DFT results

Compound & Space group & Functional & Volume [Å³/atom] \\
\hline
SnPtRhMn & No. 216 & HSE06 & 16 \\
CuAgAuPd & No. 119 & HSE06 & 16 \\
InB4P5 & No. 160 & r²SCAN & 14 \\
ZrTi3Hf2N6 & No. 164 & r²SCAN+rVV10 & 11 \\